Computed values

Formula, Space group, Method, Result
ordered PtSe0.5S0.5, P-4m2, DFT-HSE06, theoretical E_gap 1.4 eV
RbAlSn, P4/nmm, DFT-r2SCAN, formation energy -0.2 eV per atom
Ti2O3, C2/m, r2SCAN+rVV10, total magnetic moment per atom 0.0 μ_B/atom
Li3PdH3, P4/mmm, DFT-PBEsol, ρ 3.37 g/cc; N(EF) 0.06 per eV per atom
Ca3GeSe2S2, Cm, DFT-r2SCAN, ρ 3.49 g/cc; E_compound − E_competing phases 41 meV/atom; cohesive energy (E_coh) 4.47 eV per atom
KBaInI4, I212121, r2SCAN+rVV10, volume per atom 40 A^3/atom
strontium bromide iodide (SrIBr), Pnma, r2SCAN+rVV10, static εr 10
TlC2O2, C2/m, r2SCAN+rVV10, static εr 13